Calculated properties

Formula  Symmetry  System  Theory  Remark  Result
lead tin sulfide PbSn4S5  I4  neutral sulfur-on-tin antisite (S_Sn), 30-atom simulation cell  HISS  doubtful: the cells may differ in a second way, such as a distortion that only some of them made, so their differences needn't come from the stated change  calculated max. energy gap near EF 0.771 eV; calculated energy gap between occupied and unoccupied states 0.771 eV
Pd-Ni-Sn compound PdNiSn  P-62m  (10-10) surface, 12.2 Å thick film  DFT-r2SCAN  -  average nearest-neighbor distance 2.582 Å; film thickness measured between the outermost atomic centers 10.50 Å; smallest interatomic separation 2.520 Å